formula & symmetry & system & theory & remark & result \\
\hline
AuAgPdSc & I-4m2 & 197Au Mössbauer spectrum & r²SCAN & - & Au quadrupole splitting 0.30 mm/s; principal component of the electric field gradient at the gold site 2.86 ×10²¹ V/m²; EFG asymmetry parameter η at the Au site 0.00 \\
MgFe2Al9 & P6/mmm & - & r²SCAN+SOC & - & magnetocrystalline anisotropy constant 0.096 MJ/m³; magnetocrystalline anisotropy energy 0.057 meV per magnetic atom \\
LaAs2P3 & P21/m & - & r²SCAN+SOC & The undoped crystal's own electrons and holes change the coefficient by 10 μV/K or more up to 10²⁰ per cm³ at 300 K, up to 10²⁰ at 600 K and up to 10²⁰ at 900 K, and the second set's often at heavier doping and lower temperature too. Those values, of which some even have their sign reversed, hang on the overlap, and on giving electrons and holes the same relaxation time. r2SCAN can close a real gap. HSE06 gives these bands a gap of 0.09 eV & thermoelectric power of the undoped crystal at 900 K with density-of-states scattering -6 μV K⁻¹ \\
LaCuOS(001)/Cu3NbSe4(100) junction & - & - & r²SCAN+rVV10 & - & work of interfacial separation 1.05 J/m²; interface dipole 0.51 eV \\